r²SCAN+rVV10 run on 1T-zirconium ditelluride, Ca_Zr, substituted fraction x = 1/9 finished: substitutional energy = 0.5 eV
LDA run on HfTa5Ir10 (#10) finished: electronic density of states near the Fermi level (within about 0.4 eV) = 0.619 states/eV per atom
PBEsol run on Zr3Pt2PdZn3 (#157), N_i^{0}, 27-atom supercell, referenced to the pure elements finished: defect formation energy = -0.6 eV
MACE-MPA-0 (machine-learned potential) run on Ba4SrCaO6 (#12) finished: Debye temperature from elastic constants = 333.1 K
HISS run on ScCoC2, (100)-oriented film, ~12 Å thick, outermost Co replaced by Ir finished: workfunction = 4.2 eV
HSE06 run on CaLaSe2 (#141) finished: electronic density of states near the Fermi level (within about 0.4 eV) = 0.309 states/eV per atom
HSE06 run on MgSc2Au4In (R-3m), (11-20) surface, 11.7 Å film finished: workfunction = 4.0 eV
rVV10 run on Hf3TaSe8 (P-3m1) finished: electronic density of states near the Fermi level (within about 0.4 eV) = 0.269 states/eV per atom